Boltzmann transport at a constant relaxation time (r²SCAN's bands fitted to HSE06's, with spin-orbit coupling) predicts that Al1 Au1 Cu1 Ga1 Te4 in I-4, No. 82 (temperature: 600, bands: hse06, doping: 19) has a thermopower at 600 K for 10¹⁹ cm⁻³ hole doping within the constant scattering time approximation of 319 uV/K, a hole inertial (conductivity) effective mass at 600 K for p = 10¹⁹ cm⁻³ of 0.46 m_0, a complexity factor at 600 K under 10¹⁹ cm⁻³ hole doping of 1.4, a p-type power factor maximised over carrier concentration at 600 K for a 10 fs scattering time of 17.2 μW/(cm K²), a maximum p-type power factor along the best axis at 600 K (τ = 10 fs) of 18.3 μW/(cm K²) and a p-type power factor anisotropy at 600 K (best-axis peak over worst-axis value at the same doping) of 1.2.